When Pnma TiB(101) on P63mc AlN(10-10) is calculated with r²SCAN+rVV10 with HSE06 band edges (remark: this method failed a lab check: a barrier's change between two metals on one substrate), the barrier height Φ_Bn is 1.91 eV and the barrier height Φ_Bp is 3.74 eV. When the HfO2(210) (polar orthorhombic hafnia structure)–AgMg(110) interface is calculated with r²SCAN+rVV10 with HSE06 band edges, the barrier height Φ_Bn is 1.77 eV. We ran r²SCAN+rVV10 with HSE06 band edges on Ni2Si(100) (Pnma) on BaO2H2(001) (P21/c) (remark: this method failed a lab check: a barrier's change between two metals on one substrate) and found that its barrier height Φ_Bn is 2.13 eV and its barrier height Φ_Bp is 4.34 eV. We ran r²SCAN+rVV10 with HSE06 band edges on Ti2AlN(0001) (P63/mmc) on WS2(0001) (P63/mmc) (remark: this method failed a lab check: a barrier's change between two metals on one substrate) and found that its barrier height Φ_Bn is 0.717 eV and its barrier height Φ_Bp is 0.787 eV. We ran r²SCAN+rVV10 with HSE06 band edges on Pm-3m MgAu(100) on Pa-3 RuTe2(100) (remark: this method failed a lab check: a barrier's change between two metals on one substrate) and found that its barrier height Φ_Bn is -0.320 eV and its barrier height Φ_Bp is 1.02 eV. We ran r²SCAN+rVV10 with HSE06 band edges on Pnma TiSi(110) on Pnma Sr3SiO(100) (remark: this method failed a lab check: a barrier's change between two metals on one substrate) and found that its barrier height Φ_Bn is 0.736 eV and its barrier height Φ_Bp is -0.0533 eV. When the IrSi/InGaAs2(001) interface is calculated with r²SCAN with HSE06 band edges (remark: this method failed a lab check: a barrier's change between two contacts on one III–V crystal; this method failed a lab check: a barrier's change between two nitrides or other such compounds on Si or Ge), the barrier height Φ_Bn is 0.00417 eV and the barrier height Φ_Bp is 0.515 eV. When the Fe3Si/InAlAs2(001) interface is calculated with r²SCAN with HSE06 band edges (remark: this method failed a lab check: a barrier's change between two contacts on one III–V crystal; this method failed a lab check: a barrier's change between two nitrides or other such compounds on Si or Ge), the barrier height Φ_Bn is 0.448 eV and the barrier height Φ_Bp is 0.912 eV. When monolayer WSi2N4 on a Sn(100) electrode is calculated with r²SCAN+rVV10 with HSE06 band edges (remark: this method failed a lab check: a barrier's change between two contacts, against spectra), the barrier height Φ_Bn is 1.11 eV and the barrier height Φ_Bp is 1.59 eV. We ran r²SCAN+rVV10 with HSE06 band edges on the LaScO3(100) (orthorhombic perovskite type)–Au(001) interface and found that its barrier height Φ_Bn is 2.97 eV. When WC(10-10) (P-6m2) on GaN(100) (F-43m) is calculated with r²SCAN+rVV10 with HSE06 band edges (remark: this method failed a lab check: a barrier's change between two metals on one substrate), the barrier height Φ_Bn is 0.819 eV and the barrier height Φ_Bp is 2.19 eV. When the ZrO2(001) (baddeleyite structure)–Ta(110) interface is calculated with r²SCAN+rVV10 with HSE06 band edges, the barrier height Φ_Bn is 1.02 eV. When Al(110) (Fm-3m) on ZnSe(110) (F-43m) is calculated with r²SCAN+rVV10 with HSE06 band edges (remark: this method failed a lab check: a barrier's change between two metals on one substrate), the barrier height Φ_Bn is 0.859 eV and the barrier height Φ_Bp is 1.48 eV. Experimentally, Al on ZnSe has a Schottky barrier for electrons of 0.75 eV (300 K, n-type; average where reported values spread) and a Schottky barrier for holes of 1.94 eV (interface Fermi level relative to valence-band maximum). We ran r²SCAN with HSE06 band edges on Pb on AlSb(001) (remark: this method failed a lab check: a barrier's change between two contacts on one III–V crystal; this method failed a lab check: a barrier's change between two nitrides or other such compounds on Si or Ge) and found that its barrier height Φ_Bn is 1.19 eV and its barrier height Φ_Bp is 0.385 eV. We ran r²SCAN+rVV10 with HSE06 band edges on Mo2GaC(10-10) (P63/mmc) on ZrCoBi(110) (F-43m) (remark: this method failed a lab check: a barrier's change between two metals on one substrate) and found that its barrier height Φ_Bn is 0.604 eV and its barrier height Φ_Bp is 0.691 eV. We ran r²SCAN+rVV10 with HSE06 band edges on CrO2(110) (P42/mnm) on AlWO4(20-1) (C2/m) (remark: this method failed a lab check: a barrier's change between two metals on one substrate) and found that its barrier height Φ_Bn is 1.42 eV and its barrier height Φ_Bp is 0.908 eV.